ZrSn₂O₆ (space group P-31m, #162) / PBEsol / elastic constant C33 224.1 GPa / elastic constant C44 126.9 GPa / Poisson's ratio (Hill average) 0.289 / longitudinal speed of sound in a polycrystal 7.054 km/s / transverse speed of sound in a polycrystal 3.845 km/s / elastic Debye temperature 554.6 K
Sc₃Li₂Zn (space group P4/mmm, #123) / r2SCAN / elastic constant C33 55.91 GPa / elastic constant C44 31.84 GPa / Poisson's ratio (Hill average) 0.278 / longitudinal speed of sound in a polycrystal 5.147 km/s / transverse speed of sound in a polycrystal 2.855 km/s / elastic Debye temperature 347.1 K
Sc₂NS (space group P6₃/mmc, #194) / PBEsol / elastic constant C33 306.2 GPa / elastic constant C44 122.5 GPa / Poisson's ratio (Hill average) 0.206 / longitudinal speed of sound in a polycrystal 8.605 km/s / transverse speed of sound in a polycrystal 5.236 km/s / elastic Debye temperature 715.5 K
MgLa₃Y₂ (space group P4/mmm, #123) / PBEsol / elastic constant C33 41.64 GPa / elastic constant C44 29.40 GPa / Poisson's ratio (Hill average) 0.298 / longitudinal speed of sound in a polycrystal 3.205 km/s / transverse speed of sound in a polycrystal 1.720 km/s / elastic Debye temperature 180.3 K
Sn₄Cd₂SeTe₅ (space group P3m1, #156) / PBEsol / elastic constant C33 65.73 GPa / elastic constant C44 25.63 GPa / Poisson's ratio (Hill average) 0.323 / longitudinal speed of sound in a polycrystal 3.402 km/s / transverse speed of sound in a polycrystal 1.739 km/s / elastic Debye temperature 189.1 K
Pd₅Pb₇ (space group I4mm, #107) / PBEsol / elastic constant C33 103.6 GPa / elastic constant C44 17.45 GPa / Poisson's ratio (Hill average) 0.391 / longitudinal speed of sound in a polycrystal 3.035 km/s / transverse speed of sound in a polycrystal 1.285 km/s / elastic Debye temperature 152.9 K
CsCuC₂ (space group P4/mmm, #123) / SG4 / elastic constant C33 280.5 GPa / elastic constant C44 0.89 GPa / Poisson's ratio (Hill average) 0.305
Zr3Ag2AuAl3 (space group P-62m) / PBEsol / elastic constant C33 133.4 GPa / elastic constant C44 77.86 GPa / Poisson's ratio (Hill average) 0.337 / longitudinal speed of sound in a polycrystal 4.927 km/s / transverse speed of sound in a polycrystal 2.446 km/s / elastic Debye temperature 310.4 K